DFT results

Formula; Case; Method; Remark; Result
7 at.% F-doped silica glass (SiOF) modeled as Si36F8O68; reaction Si-O + H2S → Si-SH + H-O of one molecule with one Si-O bond, lowest found in a search over such bonds; rev-vdW-DF2 on r2SCAN+rVV10 geometries; "barely checked against measurements; the glass is a bond-switching model; probably about 0.2 eV too low, to judge by coupled cluster on molecules"; transition-state energy relative to the gas-phase molecule and pristine glass 1.20 eV
OSG (SiCOH) with one methyl group per three Si atoms (modeled as Si30C10O55H30); reaction Si-CH3 + HBr → Si-Br + CH4 of one molecule with one Si-CH3 bond, at one 1.84 Å bond picked for a low transition state, with the attacked Si bonded to 3 O and 1 C, and the leaving C to 3 H and 1 Si at angles of 111°, 111° and 111° to the bond; r2SCAN+rVV10; "barely checked against measurements; the glass is a bond-switching model; probably about 0.2 eV too low, to judge by coupled cluster on molecules"; "transition-state energy relative to the gas-phase molecule and pristine glass 1.31 eV; activation energy relative to the molecule's lowest-energy state next to the bond 1.71 eV"
In2O3 glass; reaction In-O + H2 → In-H + H-O of one molecule with one In-O bond, at one 2.13 Å bond picked for a low transition state, with the attacked In bonded to 5 O, and the leaving O to 4 In at angles of 102°, 112° and 141° to the bond; r2SCAN+rVV10; "barely checked against measurements; a learned potential made the glass; other bonds change too; probably about 0.2 eV too low, to judge by coupled cluster on molecules; the search is unsure in glasses with a metal; reducing the cations instead may be far more favourable; includes a lasting rearrangement of the glass"; transition-state energy relative to the gas-phase molecule and pristine glass 0.85 eV
Ta2O5 glass; reaction Ta-O + CH3OH → Ta-OCH3 + H-O of one molecule with one Ta-O bond, mean over 3 typical bonds; r2SCAN on r2SCAN+rVV10 geometries; "barely checked against measurements; a learned potential made the glass; probably about 0.2 eV too low, to judge by coupled cluster on molecules; the search is unsure in glasses with a metal; at some sites the attacked bond doesn't fully break; a higher saddle may lie on the way; the search may have missed a lower form; at some sites it includes a lasting rearrangement of the glass"; transition-state energy relative to the gas-phase molecule and pristine glass 2.50 eV
amorphous HfAl2O5; reaction Hf-O + NH3 → Hf-NH2 + H-O of one molecule with one Hf-O bond, lowest found in a search over such bonds; r2SCAN on r2SCAN+rVV10 geometries; "barely checked against measurements; a learned potential made the glass; probably about 0.2 eV too low, to judge by coupled cluster on molecules; the search is unsure in glasses with a metal; the molecule may have easier ways to react; the attacked bond doesn't fully break; a higher saddle may lie on the way"; transition-state energy relative to the gas-phase molecule and pristine glass 0.24 eV
α-cristobalite SiO2(101) with 4.9 single Si-OH groups per nm²; "reaction O-Ni(dmamp)* + H2O → O-Ni(OH)* + Hdmamp (co-reactant's ligand exchange; following O-H* + Ni(dmamp)2 → O-Ni(dmamp)* + Hdmamp; the grafted Ni is bonded to one O and one OH of the surface; dmamp = 1-dimethylamino-2-methyl-2-propoxo), 1.63 nm² cell"; r2SCAN+rVV10; "this method missed its lab check on barriers; a lower path may exist; a spin crossing wasn't calculated; its electronic state is in doubt; the reference surface isn't in its lowest form; the reference surface relaxed to a lower form"; TS energy vs. separated reactants -0.04 eV
ZnSnO3 glass; reaction Zn-O + H2O → Zn-OH + H-O of one molecule with one Zn-O bond, at one 1.98 Å bond picked for a low product, with the attacked Zn bonded to 5 O, and the leaving O to 2 Zn and 2 Sn at angles of 94°, 102° and 108° to the bond; PBE0-D3(BJ) on r2SCAN+rVV10 geometries; "barely checked against measurements; a learned potential made the glass; other bonds change too; probably about 0.2 eV too low, to judge by coupled cluster on molecules; the search is unsure in glasses with a metal; the attacked bond doesn't fully break"; transition-state energy relative to the gas-phase molecule and pristine glass 1.37 eV
amorphous SiOₓ with x = 1.5 (modelled as Si44O66); reaction Si-O + H2 → Si-H + H-O of one molecule with one Si-O bond, lowest found in a search over such bonds; PBE0-D3(BJ) on r2SCAN+rVV10 geometries; "barely checked against measurements; the glass is a bond-switching model; probably about 0.2 eV too low, to judge by coupled cluster on molecules"; transition-state energy relative to the gas-phase molecule and pristine glass 1.78 eV
amorphous SiO_x network with stoichiometry x = 1.75 (represented by Si40O70); reaction Si-O + H2 → Si-H + H-O of one molecule with one Si-O bond, lowest found in a search over such bonds; r2SCAN on r2SCAN+rVV10 geometries; "barely checked against measurements; the glass is a bond-switching model; probably about 0.2 eV too low, to judge by coupled cluster on molecules"; transition-state energy relative to the gas-phase molecule and pristine glass 1.91 eV
phosphosilicate glass (P/Si molar ratio 0.125, simulated as Si32P4O74); reaction P-O + HBr → P-Br + H-O of one molecule with one P-O bond, at one 1.55 Å bond picked as typical, with the attacked P bonded to 4 O, and the leaving O to 1 P and 1 Si at an angle of 152° to the bond; PBE0-D3(BJ) on r2SCAN+rVV10 geometries; "barely checked against measurements; the glass is a bond-switching model; probably about 0.2 eV too low, to judge by coupled cluster on molecules"; "transition-state energy relative to the gas-phase molecule and pristine glass 2.41 eV; activation energy relative to the molecule's lowest-energy state next to the bond 2.45 eV"
Si-rich hydrogenated amorphous silicon nitride (a-SiN:H, 13 at.% H, Si52N56H16 supercell); reaction Si-H + H2 → Si-H + H2 of one molecule with one Si-H bond, at one 1.48 Å bond picked for a low product, with the attacked Si bonded to 2 H and 2 N, and the leaving H to 1 Si; r2SCAN+rVV10; "barely checked against measurements; the glass is a bond-switching model; other bonds change too; probably about 0.2 eV too low, to judge by coupled cluster on molecules"; "transition-state energy relative to the gas-phase molecule and pristine glass 2.49 eV; activation energy relative to the molecule's lowest-energy state next to the bond 2.51 eV"
La2Hf2O7 glass; reaction Hf-O + H2 → Hf-H + H-O of one molecule with one Hf-O bond, lowest found in a search over such bonds; rev-vdW-DF2 on r2SCAN+rVV10 geometries; "barely checked against measurements; a learned potential made the glass; probably about 0.2 eV too low, to judge by coupled cluster on molecules; the search is unsure in glasses with a metal; the molecule may have easier ways to react; the energy may include a settling of the glass"; transition-state energy relative to the gas-phase molecule and pristine glass 0.61 eV
amorphous organosilicate dielectric (SiCOH) with a CH2 bridge fraction of 0.25 (model composition Si32C16O48H32); reaction Si-C + HBr → Si-Br + H-C of one molecule with one Si-C bond, at one 1.85 Å bond picked as typical, with the attacked Si bonded to 2 O and 2 C, and the leaving C to 2 H and 2 Si at angles of 110°, 110° and 111° to the bond; r2SCAN on r2SCAN+rVV10 geometries; "barely checked against measurements; the glass is a bond-switching model; probably about 0.2 eV too low, to judge by coupled cluster on molecules"; "transition-state energy relative to the gas-phase molecule and pristine glass 1.66 eV; activation energy relative to the molecule's lowest-energy state next to the bond 1.91 eV"
amorphous silicon oxycarbide with 9% C and no H (modelled as Si42C10O64); reaction Si-O + CH3OH → Si-OCH3 + H-O of one molecule with one Si-O bond, lowest found in a search over such bonds; PBE0-D3(BJ) on r2SCAN+rVV10 geometries; "barely checked against measurements; the glass is a bond-switching model; probably about 0.2 eV too low, to judge by coupled cluster on molecules"; transition-state energy relative to the gas-phase molecule and pristine glass -0.47 eV
clean InN(0001)-2×2 with In adatoms; "reaction HCl(g) → Cl* + H* (dissociative adsorption; Cl goes to the In adatom and H to the In rest atom) at an adatom and the nearest rest atom (bare In and bare In), 1.30 nm² cell"; rev-vdW-DF2//r2SCAN+rVV10; "r2SCAN+rVV10 missed its lab check on barriers; a barrierless path may exist; its electronic state is in doubt; the path was followed in a higher electronic state"; "TS energy vs. separated reactants -0.12 eV; energy barrier of the reverse step 1.40 eV"
amorphous InGaZnO4; reaction Zn-O + CH3OH → Zn-OCH3 + H-O of one molecule with one Zn-O bond, at one 1.97 Å bond picked for a low transition state, with the attacked Zn bonded to 4 O, and the leaving O to 2 Zn and 2 In at angles of 84°, 113° and 166° to the bond; rev-vdW-DF2 on r2SCAN+rVV10 geometries; "barely checked against measurements; a learned potential made the glass; other bonds change too; probably about 0.2 eV too low, to judge by coupled cluster on molecules; the search is unsure in glasses with a metal; the highest of 2 saddles; a higher saddle may lie on the way"; transition-state energy relative to the gas-phase molecule and pristine glass 1.19 eV
Ga2O3 glass; reaction Ga-O + H2 → Ga-H + H-O of one molecule with one Ga-O bond, at one 1.79 Å bond picked for a low transition state, with the attacked Ga bonded to 4 O, and the leaving O to 2 Ga at an angle of 103° to the bond; r2SCAN+rVV10; "barely checked against measurements; a learned potential made the glass; other bonds change too; probably about 0.2 eV too low, to judge by coupled cluster on molecules; the search is unsure in glasses with a metal; reducing the cations instead may be far more favourable; includes a lasting rearrangement of the glass"; transition-state energy relative to the gas-phase molecule and pristine glass 0.39 eV
As2Se3 glass; reaction Se-Se + H2O → Se-OH + H-Se of one molecule with one Se-Se bond, lowest found in a search over such bonds; r2SCAN on r2SCAN+rVV10 geometries; "barely checked against measurements; a learned potential made the glass; probably about 0.2 eV too low, to judge by coupled cluster on molecules"; transition-state energy relative to the gas-phase molecule and pristine glass 1.34 eV
GeO2 glass; reaction Ge-O + CH3OH → Ge-OCH3 + H-O of one molecule with one Ge-O bond, mean over 3 typical bonds; r2SCAN+rVV10; "barely checked against measurements; a learned potential made the glass; probably about 0.2 eV too low, to judge by coupled cluster on molecules; at some sites the attacked bond doesn't fully break; at some sites a higher saddle may lie on the way"; transition-state energy relative to the gas-phase molecule and pristine glass 0.79 eV
organosilicate glass (SiCOH) with CH3/Si = 1 (Si22C22O33H66 model); reaction Si-O + CH3OH → Si-OCH3 + H-O of one molecule with one Si-O bond, mean over 3 typical bonds; PBE0-D3(BJ) on r2SCAN+rVV10 geometries; "barely checked against measurements; the glass is a bond-switching model; probably about 0.2 eV too low, to judge by coupled cluster on molecules"; "transition-state energy relative to the gas-phase molecule and pristine glass 1.57 eV; activation energy relative to the molecule's lowest-energy state next to the bond 1.96 eV"
GeSe2 glass; reaction Se-Se + CH3OH → Se-OCH3 + H-Se of one molecule with one Se-Se bond, at one 2.35 Å bond picked as typical, with the attacked Se bonded to 1 Se and 1 Ge, and the leaving Se to 1 Se and 1 Ge at an angle of 100° to the bond; rev-vdW-DF2 on r2SCAN+rVV10 geometries; "barely checked against measurements; a learned potential made the glass; probably about 0.2 eV too low, to judge by coupled cluster on molecules; the highest of 2 saddles"; "transition-state energy relative to the gas-phase molecule and pristine glass 1.71 eV; activation energy relative to the molecule's lowest-energy state next to the bond 2.13 eV"
Zn2SiO4 glass; reaction Zn-O + H2 → Zn-H + H-O of one molecule with one Zn-O bond, at one 2.07 Å bond picked as typical, with the attacked Zn bonded to 5 O, and the leaving O to 1 Si and 3 Zn at angles of 96°, 117° and 121° to the bond; r2SCAN+rVV10; "barely checked against measurements; a learned potential made the glass; probably about 0.2 eV too low, to judge by coupled cluster on molecules; the search is unsure in glasses with a metal; reducing the cations instead may be far more favourable; a higher saddle may lie on the way"; "transition-state energy relative to the gas-phase molecule and pristine glass 1.82 eV; activation energy relative to the molecule's lowest-energy state next to the bond 1.04 eV"
SrTiO3 glass; reaction Ti-O + H2 → Ti-H + H-O of one molecule with one Ti-O bond, at one 1.79 Å bond picked for a low transition state, with the attacked Ti bonded to 5 O, and the leaving O to 1 Ti and 3 Sr at angles of 108°, 119° and 131° to the bond; r2SCAN+rVV10; "barely checked against measurements; a learned potential made the glass; other bonds change too; probably about 0.2 eV too low, to judge by coupled cluster on molecules; the search is unsure in glasses with a metal; reducing the cations instead may be far more favourable; the attacked bond doesn't fully break"; transition-state energy relative to the gas-phase molecule and pristine glass 0.76 eV
a-C:H network whose H atomic fraction is 36% (represented by C96H54); reaction C=C + NH3 → C(NH2)-CH of one molecule with one C=C bond, mean over 3 typical bonds; rev-vdW-DF2 on r2SCAN+rVV10 geometries; "barely checked against measurements; the glass is a bond-switching model; probably about 0.2 eV too low, to judge by coupled cluster on molecules"; "transition-state energy relative to the gas-phase molecule and pristine glass 3.16 eV; activation energy relative to the molecule's lowest-energy state next to the bond 3.18 eV"